Crystal  Symmetry  System  Functional  Ordering energy from a machine-learning potential, with cells relaxed by the potential rather than by DFT [meV/atom]
GaAlSe₃  Cc  pair: Al Ga  a learned potential, in random cells that it relaxed and DFT didn't  -1